VCo₃, (0001)-cut slab, about 14 Å thick, with Ru for the outermost Co; optB88-vdW; workfunction: 5.20 eV
MgLa₂Pt₃Sn₄ (C222), Bi(Sn) defect (site 3 of 3), 1 in 12; BEEF-vdW; electronic density of states near the Fermi level (within about 0.4 eV): 0.406 states/eV per atom